First-principles data

CuGaTe<sub>4</sub>Zn<sub>2</sub> in I-42m (+1.6% biaxial (100) strain at constant perpendicular cell length) was studied in Hartree-Fock (remark: without LO-TO splitting), where its highest optical phonon frequency at Γ equals 200 cm^-1. Within DFT (r2SCAN), Ge<sub>2</sub>SnV in Pmc2<sub>1</sub> (remark: without LO-TO splitting) is found to have a highest optical phonon frequency at Γ of 312 cm^-1. Within DFT-PBEsol, epsilon-dititanium nitride (-0.75% [110] uniaxial strain) (remark: without LO-TO splitting) is found to have a highest optical phonon frequency at Γ of 661 cm^-1. ordered In<sub>0.5</sub>Al<sub>0.5</sub>P<sub>0.25</sub>Sb<sub>0.75</sub> in P-4m2 was studied in DFT (r2SCAN) (remark: without LO-TO splitting), where its highest optical phonon frequency at Γ equals 338 cm^-1. Within MACE-MPA-0 (machine-learned potential), AgAl<sub>4</sub>Mg in C2/m (remark: without LO-TO splitting) is found to have a highest optical phonon frequency at Γ of 257 cm^-1. BaMgAg2Ga in Imm2 was studied in DFT-PBEsol (remark: without LO-TO splitting), where its highest optical phonon frequency at Γ equals 217 cm^-1. Na2BeGeSe3S in P1 (-0.75% biaxial strain in the (001) plane) was studied in DFT-PBEsol (remark: without LO-TO splitting), where its highest optical phonon frequency at Γ equals 549 cm^-1. AsIn<sub>6</sub>P<sub>4</sub>Sb in Cm ((010) biaxial strain, ε = -3%) was studied in DFT (r2SCAN) (remark: without LO-TO splitting), where its highest optical phonon frequency at Γ equals 340 cm^-1. Pd<sub>5</sub>SbY in P4/mmm was studied in SevenNet-0 (machine-learned potential) (remark: without LO-TO splitting), where its highest optical phonon frequency at Γ equals 179 cm^-1. KLiBe2P2 in P-3m1 was studied in PET-MAD-S 1.6 (machine-learned potential) (remark: without LO-TO splitting), where its highest optical phonon frequency at Γ equals 641 cm^-1. NiRu<sub>2</sub>W in P4/mmm (+1% [001] uniaxial strain) was studied in MACE-MPA-0 (machine-learned potential) (remark: without LO-TO splitting), where its highest optical phonon frequency at Γ equals 203 cm^-1. ordered In<sub>0.2</sub>Al<sub>0.8</sub>Sb in R3m was studied in DFT-PBEsol (remark: without LO-TO splitting), where its highest optical phonon frequency at Γ equals 323 cm^-1.